Computed values

magnesium zirconium nitride (Mg2ZrN2) [No. 164]
functional: r2SCAN meta-GGA
London penetration depth without defects in r2SCAN, with any correction for spin-orbit coupling: 57 nm
coherence length without defects in r2SCAN, with any correction for spin-orbit coupling: 4945 nm
product of λ and the phonons' mean square energy in r2SCAN, with any correction for spin-orbit coupling: 693 meV²
logarithmic mean energy of the phonons that couple: 37.8 meV

Ti3ZnO [Cmcm]
functional: r2SCAN meta-GGA
London penetration depth without defects in r2SCAN, with any correction for spin-orbit coupling: 70 nm
coherence length without defects in r2SCAN, with any correction for spin-orbit coupling: 528 nm
product of λ and the phonons' mean square energy in r2SCAN, with any correction for spin-orbit coupling: 357 meV²
logarithmic mean energy of the phonons that couple in r2SCAN, with any correction for spin-orbit coupling: 23.9 meV
depairing current density without defects: 4 MA/cm²

barium oxide (Ba4O3) [No. 166]
functional: r2SCAN meta-GGA
London penetration depth without defects in r2SCAN, with any correction for spin-orbit coupling: 97 nm
coherence length without defects in r2SCAN, with any correction for spin-orbit coupling: 3519 nm
product of λ and the phonons' mean square energy in r2SCAN, with any correction for spin-orbit coupling: 130 meV²
logarithmic mean energy of the phonons that couple in r2SCAN, with any correction for spin-orbit coupling: 12.4 meV

yttrium scandium sulfide (Y6ScS8) [No. 225]
functional: r2SCAN meta-GGA
London penetration depth without defects in r2SCAN, with any correction for spin-orbit coupling: 53 nm
coherence length without defects in r2SCAN, with any correction for spin-orbit coupling: 4152 nm
product of λ and the phonons' mean square energy in r2SCAN, with any correction for spin-orbit coupling: 173 meV²
logarithmic mean energy of the phonons that couple in r2SCAN, with any correction for spin-orbit coupling: 18.6 meV

C40 titanium disilicide
functional: r2SCAN meta-GGA
London penetration depth without defects in r2SCAN, with any correction for spin-orbit coupling: 45 nm
coherence length without defects in r2SCAN, with any correction for spin-orbit coupling: 4939 nm
product of λ and the phonons' mean square energy in r2SCAN, with any correction for spin-orbit coupling: 394 meV²
logarithmic mean energy of the phonons that couple in r2SCAN, with any correction for spin-orbit coupling: 31.4 meV

TiNb3V7Mo intermetallic [No. 8]
functional: r2SCAN meta-GGA
London penetration depth without defects in r2SCAN, with any correction for spin-orbit coupling: 90 nm
coherence length without defects in r2SCAN, with any correction for spin-orbit coupling: 313 nm
product of λ and the phonons' mean square energy in r2SCAN, with any correction for spin-orbit coupling: 236 meV²
logarithmic mean energy of the phonons that couple in r2SCAN, with any correction for spin-orbit coupling: 19.4 meV
thermodynamic critical field at 0 K: 9 mT

L12 MgAl3
functional: r2SCAN meta-GGA
London penetration depth without defects in r2SCAN, with any correction for spin-orbit coupling: 24 nm
coherence length without defects in r2SCAN, with any correction for spin-orbit coupling: 3773 nm
product of λ and the phonons' mean square energy in r2SCAN, with any correction for spin-orbit coupling: 301 meV²
logarithmic mean energy of the phonons that couple: 25.1 meV

trigonal barium silicide
functional: r2SCAN meta-GGA
London penetration depth without defects in r2SCAN, with any correction for spin-orbit coupling: 66 nm
coherence length without defects in r2SCAN, with any correction for spin-orbit coupling: 5726 nm
product of λ and the phonons' mean square energy in r2SCAN, with any correction for spin-orbit coupling: 254 meV²
logarithmic mean energy of the phonons that couple in r2SCAN, with any correction for spin-orbit coupling: 21.2 meV